DFT results

According to r2SCAN+SOC, Cs(NH3)NH2 (space group Pnma) has a r2SCAN Eg w/ SOC of 2.81 eV.

At the DFT (r2SCAN) level, tetragonal Ca2In9Ga (space group P4/mmm, tetragonal) shows a bulk elastic modulus of 42 GPa.

When SmN (Fm-3m) is measured, the density is 8.5 g/cm³ (cubic, theoretical density). At the DFT (r2SCAN) level, cubic SmN (space group Fm-3m, cubic) shows a shear modulus G of 114 GPa, an elastic modulus of 275 GPa, a Poisson's ratio of 0.21, a D_calc of 8.46 g/cm³, a bulk modulus under hydrostatic loading of 158 GPa and a universal elastic anisotropy index of 0.01.

According to DFT (r2SCAN), Ni13As2 (space group P-1) has a main component Vzz of the EFG tensor at As of -2.89 ×10²¹ V/m², a ηQ(As) of 0.60, an As quadrupolar coupling magnitude of 21.7 MHz and a maximum arsenic nuclear quadrupole resonance (NQR) frequency of 11.5 MHz.